1. OsCuAl2 (#67): r²SCAN magnetic moment 0.00 μB/atom
2. LiFeBO3 (#176): r2SCAN+U formation energy -2.17 eV/atom
3. BaFeCu2As2 (#63): GGA-PBE largest atomic moment 2.04 μB, magnetisation 0.00 T, size of the spin polarisation at Fermi level 0.0 %, lead of parallel spins over the best other order -85 meV per magnetic atom
4. CsTlHfO3 (#63), gap: HSE06, wavelength: 589, thickness: 500: r2SCAN with independent particles and HSE06's gap, at long wavelengths long-wave refractive index by independent particles 1.93, long-wave birefringence by independent particles 0.016
5. K2LiScP2 (#72): HSEsol formation energy -0.90 eV/atom
6. RbCr2H6F (Cmc21): r²SCAN calculated least direct gap 2.23 eV
7. MnNiBeAl (#216): r²SCAN volume 11.5 Å³/atom
8. CsCoTaTe4 (#82): r²SCAN formation energy -0.55 eV/atom
9. Tl2AgGaF6 (#225): r2SCAN+rVV10 density 7.47 g/cm³, cohesive energy 3.87 eV/atom
10. AuAsF8 (P-1): r2SCAN+D4 magnetic moment 0.00 μB/atom
11. PbTaO4 (#194): r2SCAN+rVV10 volume 12.3 Å³/atom
12. Co2GaS3Cl (Cm): r²SCAN formation energy -0.66 eV/atom